Relaxed structures from a DFT study of As on Ga's site near the interface of HfO2 on GaAs(110)

They can include metastable forms and reference structures, such as a clean host or a free molecule. Learned potentials proposed many of the starting structures, and made any amorphous part.

A periodic cell (As97Ga95H8Hf78O156, charge +2), relaxed in HSE06:
434
Lattice="11.3358 12.0234 0 -11.3358 12.0234 0 -0.0142 0.5917 27.5038" pbc="T T T"
As 7.032 12.124 0.017
Ga -3.126 14.285 0.078
Ga 8.201 14.3 0.099
As -10.084 12.123 0.302
As 1.262 12.141 0.295
As -4.43 16.388 0.282
As 6.908 16.403 0.286
As 1.34 4.024 0.438
Ga -8.495 14.053 0.431
Ga 2.843 14.083 0.429
As 1.34 16.059 0.439
Ga -2.645 10.362 0.45
Ga 8.697 10.364 0.475
Ga -2.811 6.162 0.627
As -3.995 8.306 0.649
Ga -8.675 10.146 0.567
Ga 2.599 10.136 0.551
Ga -2.828 18.176 0.633
As 1.292 8.054 0.73
As 7.316 8.315 0.659
As 1.291 20.098 0.72
Ga 2.639 6.006 0.789
Ga 2.635 18.054 0.79
As -1.517 2.173 2.184
Ga -5.483 12.201 2.196
Ga 5.895 12.277 2.236
As -1.511 14.194 2.199
Ga 0.028 0.227 2.399
Ga -0.015 4.077 2.45
As -7.022 10.241 2.367
As 4.321 10.234 2.376
Ga 0.003 12.231 2.359
As -7.03 14.132 2.416
As 4.316 14.163 2.411
Ga -5.649 16.166 2.407
Ga 5.685 16.222 2.413
As 4.341 6.184 2.489
Ga -5.631 8.243 2.5
Ga 5.731 8.187 2.54
Ga -0.015 16.101 2.452
As 4.325 18.236 2.5
As -1.368 22.267 2.548
As -1.367 6.135 2.577
As -1.397 10.253 2.554
As -1.37 18.156 2.559
Ga -0.103 8.22 2.667
Ga -0.069 20.218 2.703
Ga -2.809 14.165 4.303
Ga 8.547 14.203 4.303
As 1.466 4.16 4.41
Ga -8.455 10.24 4.401
As 2.868 10.225 4.417
As -9.898 12.239 4.426
As -4.259 12.195 4.353
As 7.121 12.199 4.362
As 1.436 12.253 4.448
Ga -8.4 14.181 4.446
As -4.243 16.161 4.423
As 1.466 16.161 4.41
As 7.091 16.178 4.426
Ga 2.93 6.142 4.484
Ga -2.857 6.165 4.509
As -4.231 8.196 4.499
As 7.145 8.189 4.506
Ga -2.855 10.222 4.51
Ga 8.535 10.219 4.511
Ga 2.99 14.218 4.452
Ga -2.833 18.151 4.507
Ga 2.874 18.204 4.487
As 1.463 8.182 4.568
As 1.479 20.227 4.556
As -1.394 2.185 6.34
As -1.386 14.2 6.328
Ga 0.046 4.174 6.41
As -7.08 10.209 6.433
Ga -5.643 12.192 6.38
Ga 5.722 12.257 6.355
Ga 0.046 16.196 6.411
Ga 0.04 0.192 6.458
As -1.378 6.183 6.458
As 4.291 6.159 6.504
Ga 5.708 8.143 6.462
Ga -5.66 8.21 6.484
As -1.413 10.202 6.5
As 4.273 10.211 6.45
Ga 0.003 12.187 6.529
As -7.059 14.186 6.481
As 4.287 14.214 6.5
Ga -5.628 16.164 6.453
Ga 5.707 16.218 6.456
As -1.383 18.2 6.469
As 4.284 18.212 6.491
Ga 0.037 20.212 6.535
As -1.37 22.224 6.494
Ga -0.006 8.22 6.602
As 1.466 4.182 8.393
As -4.22 12.189 8.372
As 7.113 12.176 8.366
Ga -2.804 14.194 8.363
Ga 8.521 14.21 8.351
As 1.467 16.22 8.394
Ga -2.812 6.201 8.471
Ga 2.877 6.172 8.521
As -4.239 8.204 8.479
As 1.451 8.168 8.541
As 7.096 8.215 8.474
Ga -8.492 10.214 8.455
Ga -2.804 10.191 8.534
Ga 2.782 10.212 8.493
Ga 8.562 10.189 8.504
As -9.921 12.205 8.496
As 1.411 12.223 8.524
Ga -8.481 14.181 8.485
Ga 2.854 14.206 8.501
As -4.229 16.196 8.455
As 7.106 16.212 8.457
Ga -2.819 18.207 8.46
Ga 2.879 18.222 8.51
As 1.455 20.21 8.52
As -1.359 2.203 10.33
As -1.354 14.236 10.341
Ga 0.065 4.198 10.377
Ga -5.657 12.192 10.355
Ga 5.681 12.203 10.352
Ga 0.066 16.233 10.378
As -1.401 6.173 10.462
As 4.273 6.205 10.532
Ga -5.685 8.241 10.468
Ga 5.653 8.229 10.463
As -7.132 10.224 10.477
As -1.338 10.165 10.523
As 4.216 10.223 10.462
As -7.092 14.179 10.493
As 4.251 14.189 10.497
Ga -5.696 16.192 10.45
Ga 5.639 16.214 10.452
As -1.405 18.207 10.454
As 4.267 18.239 10.532
Ga 0.06 20.17 10.538
As -1.335 22.188 10.513
Ga 0.045 8.143 10.565
Ga 0.011 12.215 10.583
Ga 0.028 24.234 10.552
As -4.048 12.191 12.209
As 7.291 12.191 12.203
As 1.528 4.171 12.334
Ga -2.839 14.309 12.259
Ga 8.5 14.311 12.252
As 1.528 16.203 12.335
Ga -2.953 6.219 12.369
As -4.305 16.222 12.446
As 7.031 16.222 12.447
Ga -2.949 18.24 12.363
As -4.308 8.236 12.464
As 7.031 8.236 12.457
Ga -2.767 10.126 12.516
Ga 8.576 10.125 12.504
Ga -8.599 10.214 12.503
Ga 2.732 10.213 12.501
As 1.461 8.115 12.579
As -9.973 12.235 12.648
Ga -8.427 14.154 12.594
Ga 2.908 14.164 12.597
As 1.456 20.143 12.574
Ga 2.974 6.141 12.662
As 1.368 12.238 12.656
Ga 2.974 18.175 12.663
Ga -5.655 12.107 13.935
Ga 5.685 12.112 13.931
As -1.317 2.35 14.198
Ga -0.005 4.506 14.155
As -1.315 14.374 14.2
Ga -0.006 16.532 14.156
As -1.661 6.248 14.408
Ga -0.155 8.202 14.428
As -7.173 10.24 14.411
As 4.171 10.24 14.396
As -1.664 18.274 14.406
Ga -0.157 20.229 14.424
Ga -5.689 8.255 14.519
Ga 5.648 8.25 14.509
Ga -5.644 16.187 14.537
Ga 5.693 16.192 14.538
Ga -0.216 12.241 14.641
Ga 11.12 12.24 14.635
As -6.986 14.089 14.565
As 4.352 14.091 14.564
As -1.538 10.201 14.682
As -1.544 22.227 14.679
As 4.3 6.19 14.752
As 4.299 18.215 14.756
H -2.363 14.436 15.292
H 8.969 14.44 15.286
O 1.159 5.069 15.432
O 1.157 17.091 15.433
O -4.862 11.693 15.603
O 6.472 11.694 15.601
H -4.727 8.474 15.733
H 6.611 8.473 15.722
O -4.323 16.159 15.964
O 7.015 16.16 15.965
O 0.401 8.032 16.316
O 0.399 20.057 16.314
O 0.077 0.746 16.513
O 0.079 12.769 16.514
Hf -6.97 11.951 16.62
Hf 4.367 11.951 16.618
Hf -3.012 5.626 16.739
Hf -3.014 17.65 16.737
Hf 1.567 6.269 16.829
Hf 1.567 18.294 16.828
O -2.677 7.898 17.214
O -2.679 19.924 17.212
O -2.283 3.828 17.312
Hf -1.103 9.073 17.335
O -2.284 15.851 17.311
Hf -1.104 21.098 17.333
O -4.806 6.31 17.441
Hf -4.11 11.623 17.387
Hf 7.228 11.624 17.386
O -4.809 18.336 17.438
O -8.604 10.779 17.482
O 2.733 10.778 17.478
O -8.26 13.239 17.466
O -5.48 13.231 17.471
O 3.079 13.238 17.466
O 5.855 13.23 17.47
Hf -0.951 2.346 17.649
O 3.237 7.505 17.634
Hf -4.415 14.901 17.628
Hf 6.921 14.902 17.628
O 3.237 19.529 17.634
O 2.892 4.934 17.707
O -2.804 13.344 17.699
O 8.529 13.345 17.695
Hf -0.951 14.371 17.651
O 2.892 16.958 17.708
O -5.97 10.53 17.776
O 5.365 10.529 17.772
O -2.366 10.663 17.812
O 8.971 10.666 17.813
O -6.244 15.822 17.869
O 5.091 15.821 17.868
Hf 4.635 5.955 18.017
Hf 4.635 17.979 18.015
O 0.238 5.56 18.055
Hf -10.04 12.22 18.06
Hf 1.298 12.22 18.061
O 0.238 17.586 18.053
O 1.077 2.48 18.209
O 1.08 14.502 18.209
Hf -8.132 15.063 18.386
Hf 3.204 15.064 18.387
Hf -7.638 9.317 18.475
Hf 3.698 9.317 18.473
O -2.617 5.964 18.742
O 0.052 10.442 18.677
O -2.619 17.988 18.739
O 0.052 22.466 18.677
Hf -3.914 7.579 18.928
Hf -3.915 19.603 18.926
O -0.523 0.957 19.132
O -0.705 7.957 19.059
O -0.519 12.98 19.132
O -0.708 19.983 19.058
O -6.061 7.766 19.235
O 5.274 7.766 19.235
O -4.079 11.799 19.491
O 7.256 11.8 19.489
Hf -0.79 5.946 19.645
Hf -2.006 11.714 19.59
Hf 9.328 11.714 19.594
Hf -0.79 17.973 19.642
O -0.92 3.478 19.678
O -4.184 15.255 19.665
O 7.153 15.254 19.666
O -0.919 15.501 19.674
O 2.149 9.095 19.865
O -3.661 9.281 19.885
O 7.673 9.283 19.881
O 2.149 21.117 19.865
O -9.404 12.719 19.987
O 1.934 12.718 19.989
O -7.002 14.181 20.049
O -6.437 17.268 19.994
O 4.9 17.267 19.992
O 2.245 3.767 20.051
O 4.333 14.181 20.051
O 2.245 15.79 20.052
O -7.132 10.375 20.217
O 4.204 10.372 20.217
Hf 0.717 2.425 20.436
Hf 0.159 9.178 20.372
Hf 0.718 14.449 20.435
Hf 0.159 21.201 20.372
Hf -5.061 10.492 20.646
Hf 6.275 10.493 20.646
O -4.091 6.824 20.826
O -4.091 18.851 20.825
Hf -2.562 3.403 20.931
Hf -2.561 15.428 20.926
O -2.397 13.288 20.973
O 8.937 13.287 20.979
Hf -5.814 15.491 20.969
Hf 5.522 15.492 20.969
O 0.665 18.409 21.049
O 0.665 6.382 21.053
O -1.218 10.615 21.083
O -1.218 22.638 21.085
O -1.936 5.295 21.231
Hf -7.845 12.622 21.242
Hf 3.49 12.627 21.247
O -1.935 17.319 21.226
Hf 5.256 6.822 21.251
Hf 5.256 18.845 21.251
O 3.286 7.08 21.459
O 3.286 19.101 21.455
Hf 2.27 5.167 21.565
O -5.913 12.117 21.614
O 5.421 12.117 21.613
Hf 2.268 17.195 21.562
O -1.283 8.056 21.68
Hf -8.219 9.174 21.74
Hf 3.117 9.175 21.738
O -1.285 20.08 21.681
O -6.054 8.839 21.883
O 5.281 8.841 21.886
O 0.159 1.294 22.087
O 0.906 3.695 22.122
O 0.163 13.319 22.088
O 0.902 15.723 22.12
O -4.121 16.361 22.116
O 7.211 16.359 22.118
O 1.137 8.927 22.232
O 1.136 20.951 22.23
O 7.519 10.85 22.346
O -3.812 10.854 22.345
O -7.234 16.296 22.253
O 4.1 16.297 22.252
Hf -3.168 6.262 22.579
O -8.279 11.069 22.565
O 3.06 11.07 22.57
O -8.444 13.887 22.601
O 2.887 13.892 22.603
Hf -3.164 18.287 22.575
Hf -2.146 9.584 22.732
O -5.407 14.347 22.718
O 5.925 14.345 22.721
Hf -2.143 21.609 22.737
O -2.029 2.997 22.861
Hf -1.669 12.933 22.862
Hf 9.666 12.933 22.87
O -2.023 15.02 22.854
Hf 0.195 7.25 23.05
Hf 0.195 19.277 23.053
O -5.467 6.515 23.178
O -5.467 18.541 23.178
O -3.594 8.27 23.332
O -3.591 20.293 23.335
O 1.774 5.902 23.384
Hf -5.077 12.276 23.404
Hf 6.256 12.273 23.404
O 1.775 17.927 23.381
O -1.355 6.067 23.623
O -1.353 18.089 23.618
Hf 0.96 2.404 23.742
Hf 0.955 14.44 23.742
O -1.305 11.149 23.792
O -1.311 23.175 23.799
Hf -5.53 8.658 23.91
Hf 5.814 8.659 23.909
O -7.807 8.849 23.949
O 3.53 8.857 23.955
O -3.426 13.167 24.044
Hf -7.114 15.061 23.968
Hf 4.218 15.064 23.966
Hf -3.749 15.209 23.998
Hf 7.58 15.206 24.003
O 7.904 13.164 24.051
O -1.087 8.608 24.178
O -1.085 20.63 24.179
O -5.797 10.61 24.308
O 5.54 10.609 24.318
O -3.531 5.317 24.477
O -6.742 12.978 24.492
O 4.588 12.974 24.491
O -3.528 17.345 24.475
O -0.615 1.45 24.614
Hf -7.914 11.378 24.554
Hf 3.423 11.373 24.559
O -0.614 13.472 24.612
O -9.62 12.427 24.673
O 1.72 12.423 24.682
O 2.422 3.219 24.845
O 4 5.045 24.788
O 3.999 17.069 24.784
O 0.18 4.235 24.906
O 2.421 15.241 24.851
O 0.18 16.262 24.904
O -5.418 15.569 25.017
O 5.911 15.566 25.023
O 0.883 7.286 25.17
Hf -5.525 17.713 25.176
Hf 5.808 17.714 25.178
O 0.875 19.304 25.17
Hf 2.024 5.248 25.28
Hf 2.025 17.281 25.278
O 0.947 21.894 25.347
Hf -1.53 5.086 25.369
O 0.958 9.867 25.355
Hf -0.04 11.667 25.379
Hf -1.528 17.12 25.368
Hf -0.036 23.694 25.393
O -5.642 7.627 25.558
O 5.692 7.628 25.558
Hf 2.551 8.535 25.66
Hf 2.543 20.565 25.664
O -2.532 3.372 25.797
O -2.522 15.402 25.785
Hf -0.605 8.569 26.068
Hf -0.607 20.597 26.076
O -7.926 10.313 26.313
O 3.41 10.31 26.339
O 3.106 6.772 26.428
O 3.105 18.796 26.42
O -1.592 6.775 26.571
O -1.326 10.43 26.599
O -1.611 18.81 26.573
O -1.343 22.451 26.602
H -7.438 14.626 26.792
H 3.909 14.62 26.803
H -4.904 8.826 26.954
H 6.391 8.825 26.976
As -4.301 12.722 27.499

A periodic cell (As97Ga95H8Hf78O156, charge +1, net moment 1 μB), relaxed in HSE06:
434
Lattice="11.3358 12.0234 0 -11.3358 12.0234 0 -0.0142 0.5917 27.5038" pbc="T T T"
As -4.288 12.132 0
Ga -3.129 14.289 0.094
Ga 8.234 14.303 0.097
As -10.083 12.128 0.303
As 1.262 12.132 0.306
As -4.431 16.394 0.285
As 6.909 16.394 0.285
As 1.334 4.036 0.438
Ga -8.499 14.065 0.435
Ga 2.84 14.075 0.434
As 1.335 16.058 0.437
Ga 2.66 10.152 0.546
Ga -2.644 10.368 0.467
Ga 8.713 10.37 0.469
Ga -2.823 6.161 0.631
As 7.364 8.303 0.634
Ga -8.674 10.151 0.57
Ga -2.809 18.169 0.626
As 1.303 8.081 0.732
As -3.998 8.311 0.653
As 1.295 20.099 0.72
Ga 2.633 6.023 0.792
Ga 2.633 18.05 0.794
As -1.514 2.175 2.193
As 4.427 10.258 2.244
Ga -5.488 12.208 2.2
Ga 5.915 12.261 2.174
As -1.518 14.194 2.197
Ga 0.027 0.227 2.402
As -7.025 10.243 2.372
Ga 0.008 12.236 2.383
As -7.034 14.141 2.418
As 4.316 14.144 2.41
Ga -5.666 16.189 2.411
Ga 5.673 16.206 2.41
Ga -0.019 4.083 2.458
As 4.33 6.209 2.496
Ga -5.635 8.242 2.504
Ga 5.744 8.212 2.487
Ga -0.019 16.099 2.457
As 4.324 18.232 2.501
As -1.377 6.135 2.572
As -1.389 10.248 2.56
As -1.372 18.153 2.566
As -1.368 22.268 2.552
Ga -0.093 8.208 2.687
Ga -0.074 20.217 2.702
As 7.1 12.196 4.343
Ga -2.818 14.174 4.304
Ga 8.532 14.192 4.306
As 1.465 4.155 4.413
Ga -8.461 10.239 4.404
As 2.859 10.212 4.396
As -9.901 12.236 4.429
As -4.261 12.195 4.354
Ga -8.41 14.181 4.447
Ga 2.962 14.197 4.448
As -4.253 16.168 4.422
As 1.468 16.163 4.41
As 7.082 16.173 4.423
Ga -2.865 6.158 4.508
Ga 2.893 6.161 4.489
As -4.234 8.195 4.502
As 7.121 8.196 4.493
Ga -2.852 10.221 4.512
Ga 8.517 10.221 4.507
As 1.399 12.27 4.467
Ga -2.85 18.166 4.507
Ga 2.866 18.204 4.487
As 1.407 8.148 4.611
As 1.475 20.228 4.556
As -1.403 2.181 6.342
As -1.411 14.207 6.342
Ga 0.034 4.172 6.407
As -7.083 10.208 6.434
Ga -5.647 12.194 6.38
Ga 5.702 12.228 6.351
Ga 0.036 16.194 6.404
Ga 0.029 0.188 6.457
As -1.414 6.163 6.478
As 4.281 6.169 6.499
Ga -5.665 8.205 6.485
Ga 5.685 8.17 6.462
As -1.415 10.198 6.505
As 4.253 10.21 6.48
Ga -0.011 12.202 6.519
As -7.063 14.188 6.481
As 4.277 14.201 6.491
Ga -5.642 16.177 6.452
Ga 5.693 16.204 6.453
As -1.392 18.2 6.467
As 4.279 18.207 6.49
Ga 0.026 20.213 6.532
As -1.382 22.222 6.491
Ga -0.037 8.186 6.606
As 1.458 4.184 8.392
As -4.227 12.188 8.375
As 7.107 12.176 8.36
Ga -2.823 14.204 8.367
Ga 8.513 14.203 8.354
As 1.459 16.215 8.39
Ga -2.838 6.183 8.481
Ga 2.868 6.179 8.516
As -4.247 8.202 8.483
As 1.437 8.169 8.542
As 7.091 8.21 8.469
Ga -8.499 10.213 8.454
Ga -2.809 10.189 8.528
Ga 2.787 10.21 8.496
Ga 8.551 10.188 8.501
As -9.927 12.204 8.496
As 1.4 12.216 8.521
Ga -8.489 14.184 8.482
Ga 2.845 14.197 8.492
As -4.244 16.203 8.459
As 7.086 16.198 8.463
Ga -2.825 18.209 8.461
Ga 2.871 18.217 8.506
As 1.449 20.208 8.517
As -1.364 2.203 10.334
Ga 5.674 12.194 10.346
As -1.362 14.234 10.342
Ga 0.06 4.199 10.377
Ga -5.665 12.192 10.354
Ga 0.061 16.229 10.376
As -1.41 6.171 10.465
As 4.263 6.209 10.533
Ga -5.693 8.238 10.468
Ga 5.648 8.232 10.459
As -7.139 10.222 10.478
As -1.345 10.162 10.524
As 4.202 10.22 10.478
As -7.099 14.18 10.493
As 4.238 14.179 10.497
Ga -5.707 16.198 10.451
Ga 5.624 16.203 10.455
As -1.408 18.203 10.454
As 4.259 18.235 10.532
Ga 0.054 20.169 10.536
As -1.34 22.186 10.511
Ga 0.041 8.141 10.563
Ga 0.008 12.213 10.577
Ga 0.022 24.233 10.551
As -4.054 12.189 12.209
As 7.283 12.188 12.201
As 1.523 4.171 12.336
Ga -2.845 14.308 12.259
Ga 8.493 14.307 12.253
As 1.523 16.198 12.336
Ga -2.958 6.215 12.37
As -4.311 16.222 12.446
As 7.024 16.219 12.448
Ga -2.953 18.24 12.362
As -4.315 8.233 12.466
As 7.026 8.234 12.456
Ga -2.772 10.123 12.514
Ga 8.572 10.123 12.502
Ga -8.603 10.213 12.503
Ga 2.731 10.21 12.51
As 1.454 8.115 12.584
As -9.977 12.234 12.648
Ga -8.431 14.154 12.593
Ga 2.902 14.157 12.597
As 1.452 20.141 12.574
Ga 2.969 6.142 12.663
As 1.361 12.234 12.658
Ga 2.968 18.171 12.66
Ga -5.658 12.105 13.936
Ga 5.682 12.106 13.932
As -1.322 2.346 14.2
Ga -0.01 4.504 14.157
As -1.321 14.371 14.204
Ga -0.01 16.528 14.156
As -1.665 6.247 14.41
Ga -0.16 8.201 14.43
As -7.178 10.239 14.412
As 4.166 10.237 14.409
As -1.666 18.272 14.407
Ga -0.158 20.227 14.423
Ga 5.647 8.248 14.511
Ga -5.694 8.252 14.519
Ga -5.645 16.186 14.537
Ga 5.69 16.188 14.539
Ga -0.219 12.238 14.64
Ga 11.119 12.238 14.634
As -6.99 14.088 14.566
As 4.348 14.086 14.565
As -1.544 10.2 14.685
As -1.545 22.224 14.68
As 4.296 6.188 14.756
As 4.293 18.212 14.757
H -2.367 14.432 15.296
H 8.966 14.432 15.292
O 1.152 5.063 15.438
O 1.152 17.085 15.437
O -4.863 11.691 15.605
O 6.475 11.695 15.601
H -4.737 8.472 15.737
H 6.61 8.468 15.724
O -4.322 16.158 15.965
O 7.014 16.158 15.966
O 0.399 8.03 16.319
O 0.399 20.054 16.315
O 0.079 0.744 16.514
O 0.078 12.767 16.516
Hf -6.97 11.949 16.62
Hf 4.367 11.951 16.619
Hf -3.013 5.624 16.738
Hf -3.013 17.648 16.736
Hf 1.568 6.268 16.829
Hf 1.568 18.292 16.826
O -2.679 7.901 17.214
O -2.678 19.924 17.213
O -2.282 3.827 17.311
Hf -1.104 9.075 17.335
O -2.282 15.85 17.311
Hf -1.103 21.098 17.333
O -4.807 6.309 17.44
Hf -4.11 11.622 17.389
Hf 7.228 11.622 17.387
O -4.806 18.334 17.438
O -8.603 10.778 17.484
O 2.734 10.778 17.482
O -8.258 13.238 17.468
O -5.479 13.23 17.472
O 3.078 13.238 17.468
O 5.856 13.229 17.472
Hf -0.95 2.344 17.648
O 3.238 7.505 17.633
Hf -0.95 14.369 17.65
Hf -4.414 14.901 17.629
Hf 6.921 14.9 17.629
O 3.237 19.528 17.634
O 2.893 4.933 17.708
O -2.805 13.344 17.7
O 8.53 13.345 17.696
O 2.892 16.957 17.708
O -5.97 10.53 17.777
O 5.367 10.528 17.772
O -2.364 10.666 17.816
O 8.973 10.666 17.813
O -6.244 15.82 17.866
O 5.091 15.82 17.867
Hf 4.636 5.955 18.014
Hf 4.635 17.979 18.015
O 0.242 5.563 18.059
Hf -10.039 12.218 18.061
Hf 1.297 12.218 18.061
O 0.241 17.586 18.056
O 1.078 2.48 18.208
O 1.079 14.503 18.209
Hf -8.131 15.063 18.387
Hf 3.205 15.064 18.387
Hf -7.637 9.316 18.476
Hf 3.7 9.316 18.473
O -2.616 5.965 18.74
O 0.055 10.442 18.677
O -2.617 17.988 18.739
O 0.054 22.465 18.677
Hf -3.915 7.579 18.927
Hf -3.914 19.602 18.926
O -0.521 0.956 19.131
O -0.708 7.96 19.061
O -0.52 12.979 19.133
O -0.708 19.982 19.059
O -6.061 7.765 19.233
O 5.276 7.764 19.232
O -4.08 11.801 19.492
O 7.257 11.799 19.49
Hf -0.789 5.95 19.646
Hf -2.008 11.717 19.595
Hf 9.329 11.715 19.595
Hf -0.789 17.973 19.644
O -0.919 3.478 19.677
O -4.182 15.254 19.666
O 7.155 15.254 19.665
O -0.919 15.501 19.676
O 2.15 9.094 19.863
O -3.663 9.283 19.88
O 7.675 9.283 19.878
O 2.15 21.117 19.865
O -9.402 12.72 19.987
O 1.934 12.719 19.988
O -7 14.181 20.049
O 4.337 14.182 20.048
O -6.429 17.266 19.99
O 4.905 17.267 19.99
O 2.248 3.767 20.052
O 2.248 15.789 20.052
O -7.131 10.373 20.218
O 4.208 10.371 20.215
Hf 0.719 2.427 20.436
Hf 0.16 9.179 20.374
Hf 0.718 14.449 20.436
Hf 0.16 21.2 20.373
Hf -5.06 10.492 20.649
Hf 6.278 10.491 20.648
O -4.09 6.827 20.825
O -4.089 18.851 20.825
Hf -2.559 3.405 20.93
Hf -2.56 15.429 20.93
O -2.397 13.289 20.977
O 8.939 13.287 20.976
Hf -5.812 15.49 20.971
Hf 5.525 15.491 20.97
O 0.667 18.408 21.05
O 0.666 6.385 21.053
O -1.216 10.617 21.085
O -1.216 22.638 21.084
O -1.936 5.297 21.228
Hf -7.845 12.624 21.245
Hf 3.493 12.626 21.243
O -1.935 17.32 21.227
Hf 5.259 6.817 21.252
Hf 5.257 18.842 21.253
O 3.288 7.077 21.45
O 3.288 19.101 21.454
Hf 2.268 5.17 21.567
O -5.913 12.117 21.614
O 5.423 12.115 21.613
Hf 2.269 17.194 21.564
O -1.282 8.06 21.683
Hf -8.217 9.174 21.742
Hf 3.12 9.172 21.737
O -1.282 20.081 21.682
O -6.052 8.839 21.882
O 5.285 8.837 21.88
O 0.164 1.295 22.086
O 0.904 3.698 22.12
O 0.164 13.319 22.088
O 0.905 15.721 22.119
O -4.12 16.362 22.117
O 7.216 16.362 22.119
O 1.139 8.928 22.23
O 1.138 20.95 22.23
O -3.811 10.855 22.344
O 7.525 10.853 22.344
O -7.232 16.301 22.252
O 4.104 16.3 22.25
Hf -3.166 6.266 22.579
O -8.279 11.069 22.566
O 3.056 11.069 22.562
O -8.442 13.893 22.599
O 2.895 13.89 22.6
Hf -3.164 18.289 22.578
Hf -2.143 9.586 22.739
O -5.407 14.347 22.717
O 5.93 14.346 22.715
Hf -2.14 21.608 22.74
O -2.021 2.997 22.855
Hf -1.667 12.934 22.868
Hf 9.67 12.931 22.868
O -2.022 15.022 22.857
Hf 0.197 7.255 23.056
Hf 0.198 19.277 23.057
O -5.464 6.517 23.178
O -5.463 18.54 23.178
O -3.593 8.273 23.333
O -3.592 20.296 23.334
O 1.779 5.907 23.384
Hf -5.077 12.277 23.405
Hf 6.261 12.278 23.403
O 1.778 17.925 23.382
O -1.352 6.068 23.617
O -1.35 18.087 23.617
Hf 0.959 2.411 23.744
Hf 0.958 14.438 23.745
O -1.306 11.152 23.798
O -1.307 23.174 23.798
Hf -5.53 8.657 23.911
Hf 5.808 8.657 23.908
O -7.804 8.848 23.949
O 3.53 8.841 23.941
O -3.426 13.167 24.044
O 7.911 13.168 24.044
Hf -7.112 15.065 23.968
Hf 4.226 15.066 23.966
Hf -3.746 15.21 24.005
Hf 7.594 15.211 24.006
O -1.087 8.608 24.183
O -1.083 20.628 24.181
O -5.796 10.61 24.307
O 5.537 10.61 24.302
O -3.526 5.326 24.478
Hf 3.422 11.384 24.547
O -6.742 12.979 24.49
O 4.596 12.98 24.49
O -3.526 17.346 24.476
O -0.613 1.449 24.611
Hf -7.914 11.379 24.556
O -0.614 13.474 24.613
O -9.614 12.433 24.672
O 1.719 12.432 24.676
O 2.424 3.222 24.843
O 4.004 5.046 24.79
O 2.427 15.244 24.844
O 4.006 17.069 24.787
O 0.184 4.239 24.901
O 0.186 16.256 24.899
O -5.417 15.568 25.018
O 5.921 15.568 25.017
O 0.878 7.286 25.17
Hf -5.521 17.712 25.185
Hf 5.815 17.713 25.187
O 0.884 19.307 25.166
Hf 2.028 5.253 25.284
O 0.952 9.872 25.347
Hf 2.031 17.279 25.283
O 0.956 21.894 25.34
Hf -1.52 5.1 25.37
Hf -0.036 11.672 25.392
Hf -1.521 17.112 25.367
Hf -0.03 23.694 25.393
O -5.642 7.628 25.559
O 5.69 7.628 25.557
Hf 2.547 8.539 25.655
Hf 2.549 20.565 25.669
O -2.515 3.386 25.784
O -2.524 15.401 25.788
Hf -0.604 8.577 26.08
Hf -0.6 20.595 26.079
O -7.922 10.315 26.314
O 3.41 10.313 26.301
O 3.105 6.777 26.423
O 3.108 18.795 26.422
O -1.595 6.786 26.573
O -1.328 10.434 26.602
O -1.586 18.795 26.567
O -1.322 22.454 26.598
H -7.444 14.636 26.793
H 3.898 14.626 26.796
H -4.909 8.839 26.959
H 6.439 8.825 26.951
As 7.068 12.737 27.481
